r²SCAN predicts that the V-In compound V<sub>2</sub>In (I4/mmm) (-1% equibiaxial strain in (001)) has a strain normal to the (001) plane of 0.878 %.

r²SCAN gives potassium cadmium indium selenide (KCd<sub>2</sub>InSe<sub>4</sub>) (I-42m) (+2% equibiaxial strain in (001)) a strain normal to the (001) plane of -5.683 %.